- InAlO3 [R32], Cd substituting for In, 1 in 8: PBE energy of substitution 2.70 eV